First-principles data

1. cubic YBr3 (yttrium bromide) (space group Pm-3m, #221): PBEsol incompressibility 32 GPa